Simulation summary

Formula, Space group, System, Theory, Remark, Result
CHCN on Mo(110), -, -, rev-vdW-DF2, -, "q_Bader(ads) -1.75 e; work-function difference between the surface with and without the adsorbate, one adsorbate per 1.12 nm² -0.13 eV; harmonic ν_max of the adsorbate 2987 cm^-1"
gaseous TeH(SH), -, name: hydrido(sulfanyl)tellurium, r2SCAN-D4//ωB97X-D3(BJ), not checked against measurements, IP_vert 8.83 eV; IE_ad 8.28 eV; electron affinity (vertical) 0.21 eV; AEA 1.21 eV; E(neutral) − E(anion) at the anion's equilibrium geometry 2.01 eV
the reaction AlH(N(CH3)2)* → AlH* + N(CH3)2* on Al-terminated γ-TiAl(110), -, -, RPBE//rev-vdW-DF2, this method puts whole depositions too far uphill, reaction energy at infinite separation of the adsorbed species 0.28 eV
one Ne atom on free-standing graphene with a six-atom hole (one ring), -, in the physisorbed state, r2SCAN+rVV10, -, distance d from the membrane midplane 1.88 Å; radial distance from the surface normal through the defect centre 0.02 Å; net atomic charge of Ne from Bader analysis -0.02 e; distance from the guest Ne to the nearest C atom in the sheet 3.46 Å; maximum atomic displacement in the sheet 0.01 Å; net spin magnetisation 0.00 μB
reaction [Sn(OH)6]²⁻ + C2H2O4 ⇌ [Sn(C2O4)(OH)4]²⁻ + 2 H2O in aqueous solution, -, "ligand, in any protonation state: oxalate", PBE0-D3(BJ)/SMD//B3LYP-D4 with no outer waters, "not checked against measurements, and ωB97M-V/SMD's mean absolute error on binding constants is 8.1 log units", log K at 25 °C 23.9
reaction HMe-amd* → Me-amd* + H* on Sc/Si-terminated ScSi(010) (axes c < a < b), -, "HMe-amd: N,N'-dimethylacetamidine, Me-amd: N,N'-dimethylacetamidinate", harmonic transition-state theory on r2SCAN+rVV10//rev-vdW-DF2, the same calculation in rev-vdW-DF2 missed its lab check on barriers; the program warned about an electronic state, "log10 k_f(200 °C) in s⁻¹ 10.9; log10 k_f(300 °C) in s⁻¹ 11.4; log10 k_f(400 °C) in s⁻¹ 11.8; log10 k_b (s⁻¹ per site, unit coverages) at 300 °C -2.3; log10 of the fraction of gas-phase collisions with the surface that lead to reaction at 300 °C 0.0"
"H_i defect in amorphous In-Ga-Zn oxide, cation ratio In:Ga:Zn = 1:1:2", -, "162-atom model no. 8, E_F = E_CBM, chemical potential from ½H2", HISS, a learned potential made the glass; not checked against measurements; includes a lasting rearrangement of the glass, formation energy E_f at the most favorable site for OH with two neighboring trapped electrons at charge -1 -0.35 eV
the reaction AlH(CH2CHCH2)* → AlH* + CH2CHCH2* on Al/Ni-terminated NiAl(110), -, -, harmonic transition-state theory on optB88-vdW//rev-vdW-DF2, the same calculation in rev-vdW-DF2 missed its lab check on barriers, "log10 k_f(200 °C) in s⁻¹ 4.4; log10 k_f(300 °C) in s⁻¹ 5.6; log10 k_f(400 °C) in s⁻¹ 6.5; log10 k_b (s⁻¹ per site, unit coverages) at 300 °C 9.4"
amorphous InZnO_x (In/Zn = 5/1), -, "O atom (neighbours In at 2.08 Å (which has 5 O), In at 2.21 Å (6 O), In at 2.28 Å (6 O), In at 2.61 Å (5 O); 3.07 Å from the defect) at an O vacancy holding one H (charge +1; as H on metal; the missing O was bonded to 3 In; nearest metals In at 2.1 Å, In at 2.3 Å, In at 2.5 Å, In at 3.1 Å and In at 3.2 Å)", HSE06 on r2SCAN geometries, such values missed their lab check; a learned potential made the glass, ¹⁷O QCC (C_Q) -1.76 MHz; asymmetry η_Q of the quadrupole coupling tensor 0.72
amorphous InGaO_x (In/Ga = 1/5), -, "O vacancy (charge +1; the missing O was bonded to 1 In and 2 Ga; nearest metals Ga at 1.6 Å, Ga at 1.7 Å, In at 2.6 Å, Ga at 3.3 Å and In at 3.7 Å)", r²SCAN, not checked against measurements; a learned potential made the glass; this form is never the stable one in HSE06, "square root of the second central moment of the full EPR spectrum due to In, Ga and H hyperfine interactions 80.0 mT; rms width of the whole ESR spectrum from In, Ga and H hyperfine coupling with the dominant nucleus omitted 30.4 mT; normalized participation ratio of the spin density (~180-atom cell) 0.037"
unsupported 6-cation-layer slab model of the rutile (P42/mnm) TiO2 (101) surface, -, "2×1 supercell, 2 HCl adsorbed on each surface per 50 Å² cell", r2SCAN+rVV10, not checked against measurements, "surface relaxation of the metal-layer spacing d_1,2 compared with the bulk crystal (first layer outermost, mean of both surfaces) -1.6 %; surface relaxation of the metal-layer spacing d_2,3 compared with the bulk crystal (first layer outermost, mean of both surfaces) 1.8 %; surface relaxation of the metal-layer spacing d_3,4 compared with the bulk crystal (first layer outermost, mean of both surfaces) -1.4 %"
"a 5-atom Co cluster on bare TiN(111), ending in Ti", -, lowest heaped or upright form, GGA-PBEsol, the slab's magnetism may be an artefact, closest Co···Co contact within the cluster 2.25 Å; distance to the nearest surface Ti atom 2.32 Å; Bader charge transfer from the cluster to the support (positive when the cluster loses electrons) -2.40 e; net spin magnetisation of the cluster by Hirshfeld partitioning 6.1 μB; adhesion energy relative to the free cluster frozen in its supported geometry (positive = bound) 11.78 eV
Al–H bond cleavage in AlH(N(CH3)3)* to form Al(N(CH3)3)* and H* on Ru(0001), -, -, optB88-vdW//rev-vdW-DF2, the same calculation in rev-vdW-DF2 missed its lab check, activation energy from the adsorbed reactant 0.10 eV
Si30C10O55H30 model of organosilicate glass (SiCOH) with a methyl-to-silicon ratio of 1:3, -, "one N2 molecule, at the limiting aperture of a single model cell, centered 1.34 Å from the closest atom of the undeformed glass, with a nearest contact of 2.47 Å from diffusant N to network H", transition-state theory on r2SCAN+rVV10, not checked against measurements; the glass is a bond-switching model; uncertain by an order of magnitude or more; a real film may be far more permeable, "log₁₀[P/(mol m⁻¹ s⁻¹ Pa⁻¹)] (that cell, dilute gas, 25 °C) -23.7; log₁₀[P/(mol m⁻¹ s⁻¹ Pa⁻¹)] (that cell, dilute gas, 200 °C) -20.3; log₁₀[P/(mol m⁻¹ s⁻¹ Pa⁻¹)] (that cell, dilute gas, 400 °C) -18.5"
S impurity at the coincidence-matched Ir(111)/Ta(110) (bcc) heterointerface, -, "areal solute density 1/0.77 nm⁻², commensurate 6:5 surface cells, θ = 19.5°, ε(Ta) = 0.8%, -1.3%", RPBE, "the same calculation in r2SCAN missed its lab check; an idealized interface, with no sites tried inside the Ta; the conductor would break within itself first", "Rice-Wang strengthening energy per solute atom (positive = strengthening, negative = embrittling), solute remaining on the Ir surface -3.29 eV"
CHNH* → HCN* + H* on Co/Si-terminated CoSi(100), -, -, r2SCAN+rVV10//rev-vdW-DF2, not checked against measurements; the slab's lower magnetic state isn't used, reaction energy at infinite separation of the adsorbed species 0.51 eV
otherwise H-covered Si(111), -, "reaction Si2H6(g) → Si2H5* + H* (dissociative adsorption) at two neighbouring top atoms (bare Si and bare Si), 1.15 nm² cell", RPBE//r2SCAN+rVV10, r2SCAN+rVV10 missed its lab check on barriers; the saddle may be that of another motion, "barrier height referenced to the adsorbed state 0.11 eV; E_TS relative to separated reactants 0.20 eV; reverse barrier 2.19 eV; overall barrier height, largest energy difference between any state and a later, higher one 0.20 eV"
the gas-phase dissociative electron attachment e⁻ + BCl(OH) → B(OH) + Cl⁻, -, -, CCSD(T)//ωB97X-D3(BJ), not checked against measurements, thermodynamic energy threshold E_thr at 0 K -0.52 eV
TiC (titanium carbide), Fm-3m, Zn replacing C, r²SCAN, -, "q_Bader(Zn) -0.44 e; Zn site moment, m(Zn) 0.0 μB; defect relaxation volume 11.0 Å3; nearest Zn–Ti separation 2.39 Å; nearest Zn–C separation 3.06 Å"
reaction Ta(N(CH3)2)2* → Ta(N(CH3)2)* + N(CH3)2* on N-terminated ε-TaN(10-11), -, -, rev-vdW-DF2, -, "d(Ta–N) at the transition state for the bond being cleaved 3.38 Å; magnitude of the imaginary frequency at the transition state in the rigid-slab approximation 44 cm^-1; q_Bader(ads) at the TS -0.46 e; ZPE correction to E_a,fwd -0.01 eV"
a free-standing (111) film of 5 cation layers cut from monoclinic (P21/c) Hf0.5Zr0.5O2, -, "Hf and Zr in alternate planes, with 4 H2O taken up on each face per 49 Å² cell", one-shot HSE06 on r2SCAN+rVV10 orbitals and geometries, not checked against measurements, energy with respect to the bulk monoclinic (P21/c) phase and isolated H2O at 0 K -20.7 meV per cation
a-In–Ga–Zn–O with cation ratio In:Ga:Zn = 2:1:3, -, "O atom (bonded to 3 In and 1 Zn at 2.01 to 2.23 Å), undefected host, quenched structure no. 1", LAK on r2SCAN geometries, such values missed their lab check; a learned potential made the glass, ¹⁷O QCC (C_Q) -0.95 MHz
isolated system of one neutral rhodium atom and one neutral lanthanum atom, -, "lowest-energy state found, zero impact parameter, as a function of c.m. collision energy", scalar-relativistic MP2, "not checked against measurements; less sure, as one determinant describes the pair poorly", r_min(E = 1000 eV) 0.719 Å
"Y- and Ta-codoped o-Hf0.5Zr0.5O2 (Pca2₁), Y at 3.12% and Ta at 3.12% of the cation sublattice", -, "no applied stress, one SQS realization with cell contents Hf15Zr15YTaO64", r2SCAN+rVV10, -, Ta effective coordination number 6.6; average first-shell bond length of Ta 2.046 Å; O effective coordination number 3.4; average first-shell bond length of O 2.136 Å